DFT results

DFT (r2SCAN) predicts that Sr8Fe3N8 (C2/m) has a plasma frequency of 0.61 eV, a rms Fermi velocity of 1.19 ×10⁵ m/s, a resistivity times mean free path of 181 ×10⁻¹⁶ Ω m², a lowest plasma frequency of 0.53 eV, a highest plasma frequency of 0.69 eV and a resistivity times mean free path along best axis of 152 ×10⁻¹⁶ Ω m².
DFT (r2SCAN) predicts that intermetallic Nb₂RhAu₂ (Immm) has a plasma frequency of 4.79 eV, a rms Fermi velocity of 4.95 ×10⁵ m/s, a resistivity times mean free path of 11.3 ×10⁻¹⁶ Ω m², a lowest plasma frequency of 3.24 eV, a highest plasma frequency of 6.17 eV and a resistivity times mean free path along best axis of 6.61 ×10⁻¹⁶ Ω m².
r2SCAN+rVV10 predicts that Ba2Ag3Sb5 (C2/c) has a plasma frequency of 2.82 eV, a rms Fermi velocity of 4.80 ×10⁵ m/s, a resistivity times mean free path of 32.7 ×10⁻¹⁶ Ω m², a lowest plasma frequency of 1.76 eV, a highest plasma frequency of 4.15 eV and a resistivity times mean free path along best axis of 16.8 ×10⁻¹⁶ Ω m².
DFT (r2SCAN) predicts that intermetallic MgNi₆In₈ (R-3) has a plasma frequency of 4.58 eV, a rms Fermi velocity of 6.52 ×10⁵ m/s, a resistivity times mean free path of 16.4 ×10⁻¹⁶ Ω m², a lowest plasma frequency of 4.11 eV, a highest plasma frequency of 4.80 eV and a resistivity times mean free path along best axis of 15.5 ×10⁻¹⁶ Ω m².
DFT (r2SCAN) predicts that magnesium scandium sulfide (MgSc₆S₈) (Fm-3m) has a plasma frequency of 4.54 eV, a rms Fermi velocity of 7.43 ×10⁵ m/s and a resistivity times mean free path of 18.0 ×10⁻¹⁶ Ω m².
DFT (r2SCAN) gives C1 Ge1 Hf1 Zr1 (P-6m2) a plasma frequency of 4.46 eV, a rms Fermi velocity of 5.97 ×10⁵ m/s, a resistivity times mean free path of 16.1 ×10⁻¹⁶ Ω m², a lowest plasma frequency of 3.08 eV, a highest plasma frequency of 5.01 eV and a resistivity times mean free path along best axis of 13.5 ×10⁻¹⁶ Ω m².
DFT (r2SCAN) gives CaB4 (P4/mbm) a plasma frequency of 2.75 eV, a rms Fermi velocity of 4.73 ×10⁵ m/s, a resistivity times mean free path of 32.9 ×10⁻¹⁶ Ω m², a lowest plasma frequency of 2.54 eV, a highest plasma frequency of 3.12 eV and a resistivity times mean free path along best axis of 25.9 ×10⁻¹⁶ Ω m².
DFT (r2SCAN) gives intermetallic MgPt₉Al₂ (P4/mmm) a plasma frequency of 4.88 eV, a rms Fermi velocity of 4.33 ×10⁵ m/s, a resistivity times mean free path of 9.76 ×10⁻¹⁶ Ω m², a lowest plasma frequency of 4.41 eV, a highest plasma frequency of 5.10 eV and a resistivity times mean free path along best axis of 9.02 ×10⁻¹⁶ Ω m².
r2SCAN+rVV10 predicts that potassium rhenium bromide (KReBr₆) (C2/c) has a plasma frequency of 0.78 eV, a rms Fermi velocity of 1.40 ×10⁵ m/s, a resistivity times mean free path of 123 ×10⁻¹⁶ Ω m², a lowest plasma frequency of 0.36 eV, a highest plasma frequency of 0.99 eV and a resistivity times mean free path along best axis of 83.9 ×10⁻¹⁶ Ω m².
r2SCAN+rVV10 predicts that barium zirconium antimonide (BaZrSb₂) (R-3m) has a plasma frequency of 2.22 eV, a rms Fermi velocity of 5.66 ×10⁵ m/s, a resistivity times mean free path of 57.9 ×10⁻¹⁶ Ω m², a lowest plasma frequency of 1.95 eV, a highest plasma frequency of 2.34 eV and a resistivity times mean free path along best axis of 52.1 ×10⁻¹⁶ Ω m².
DFT (r2SCAN) predicts that intermetallic RhPt₇ (Fm-3m) has a plasma frequency of 7.41 eV, a rms Fermi velocity of 4.71 ×10⁵ m/s, a resistivity times mean free path of 4.84 ×10⁻¹⁶ Ω m² and a spin polarisation of current of 0.0 %.
DFT (r2SCAN) gives intermetallic AgZnGa (I4mm) a plasma frequency of 8.25 eV, a rms Fermi velocity of 13.8 ×10⁵ m/s, a resistivity times mean free path of 10.3 ×10⁻¹⁶ Ω m², a lowest plasma frequency of 6.38 eV, a highest plasma frequency of 9.04 eV and a resistivity times mean free path along best axis of 8.91 ×10⁻¹⁶ Ω m².
DFT (r2SCAN) predicts that intermetallic Sc₃ZrFe₈ (R3m) has a plasma frequency of 3.08 eV, a rms Fermi velocity of 4.42 ×10⁵ m/s, a resistivity times mean free path of 24.7 ×10⁻¹⁶ Ω m², a lowest plasma frequency of 2.97 eV, a highest plasma frequency of 3.13 eV and a resistivity times mean free path along best axis of 24.3 ×10⁻¹⁶ Ω m².
r2SCAN+rVV10 gives intermetallic Ba₄Ir₂CuZn (P-6m2) a plasma frequency of 2.17 eV, a rms Fermi velocity of 3.01 ×10⁵ m/s, a resistivity times mean free path of 33.6 ×10⁻¹⁶ Ω m², a lowest plasma frequency of 1.97 eV, a highest plasma frequency of 2.27 eV and a resistivity times mean free path along best axis of 31.5 ×10⁻¹⁶ Ω m².
DFT (r2SCAN) predicts that intermetallic MoRh₄Pt₇ (P-1) has a plasma frequency of 4.57 eV, a rms Fermi velocity of 3.05 ×10⁵ m/s, a resistivity times mean free path of 7.94 ×10⁻¹⁶ Ω m², a lowest plasma frequency of 3.98 eV, a highest plasma frequency of 5.41 eV and a resistivity times mean free path along best axis of 6.03 ×10⁻¹⁶ Ω m².
DFT (r2SCAN) gives intermetallic Ba₂PdPtAu₆ (C2/m) a plasma frequency of 3.65 eV, a rms Fermi velocity of 7.02 ×10⁵ m/s, a resistivity times mean free path of 27.3 ×10⁻¹⁶ Ω m², a lowest plasma frequency of 3.13 eV, a highest plasma frequency of 3.91 eV and a resistivity times mean free path along best axis of 24.2 ×10⁻¹⁶ Ω m².
r2SCAN+rVV10 gives barium iridium arsenide (BaIrAs) (P2₁3) a plasma frequency of 2.44 eV, a rms Fermi velocity of 4.72 ×10⁵ m/s and a resistivity times mean free path of 40.0 ×10⁻¹⁶ Ω m².
DFT (r2SCAN) gives beta-Zr (Im-3m) a plasma frequency of 6.30 eV, a rms Fermi velocity of 4.49 ×10⁵ m/s and a resistivity times mean free path of 5.81 ×10⁻¹⁶ Ω m².
DFT (r2SCAN) gives scandium manganese zinc carbide (Sc₄Mn₂Zn₃C₃) (C2/c) a plasma frequency of 2.13 eV, a rms Fermi velocity of 3.11 ×10⁵ m/s, a resistivity times mean free path of 40.3 ×10⁻¹⁶ Ω m², a lowest plasma frequency of 0.55 eV, a highest plasma frequency of 2.63 eV and a resistivity times mean free path along best axis of 27.1 ×10⁻¹⁶ Ω m².
DFT (r2SCAN) predicts that intermetallic Zr₂Bi (Cmcm) has a plasma frequency of 3.04 eV, a rms Fermi velocity of 3.45 ×10⁵ m/s, a resistivity times mean free path of 20.0 ×10⁻¹⁶ Ω m², a lowest plasma frequency of 2.93 eV, a highest plasma frequency of 3.11 eV and a resistivity times mean free path along best axis of 17.8 ×10⁻¹⁶ Ω m².
DFT (r2SCAN) gives intermetallic Ni₅Pt₇ (Pm) a plasma frequency of 4.85 eV, a rms Fermi velocity of 3.99 ×10⁵ m/s, a resistivity times mean free path of 10.1 ×10⁻¹⁶ Ω m², a lowest plasma frequency of 3.91 eV, a highest plasma frequency of 6.15 eV and a resistivity times mean free path along best axis of 6.52 ×10⁻¹⁶ Ω m².
DFT (r2SCAN) gives calcium silver germanide (Ca₂Ag₂Ge) (C2/m) a plasma frequency of 3.31 eV, a rms Fermi velocity of 3.87 ×10⁵ m/s, a resistivity times mean free path of 19.7 ×10⁻¹⁶ Ω m², a lowest plasma frequency of 2.24 eV, a highest plasma frequency of 3.90 eV and a resistivity times mean free path along best axis of 14.0 ×10⁻¹⁶ Ω m².
DFT (r2SCAN) predicts that strontium iridium silver nitride (Sr₂IrAgN) (P4/mmm) has a plasma frequency of 4.74 eV, a rms Fermi velocity of 7.23 ×10⁵ m/s, a resistivity times mean free path of 16.6 ×10⁻¹⁶ Ω m², a lowest plasma frequency of 3.24 eV, a highest plasma frequency of 6.82 eV and a resistivity times mean free path along best axis of 8.88 ×10⁻¹⁶ Ω m².
DFT (r2SCAN) gives intermetallic BaMg₂Rh (Cmcm) a plasma frequency of 3.55 eV, a rms Fermi velocity of 4.64 ×10⁵ m/s, a resistivity times mean free path of 19.6 ×10⁻¹⁶ Ω m², a lowest plasma frequency of 2.97 eV, a highest plasma frequency of 3.95 eV and a resistivity times mean free path along best axis of 17.2 ×10⁻¹⁶ Ω m².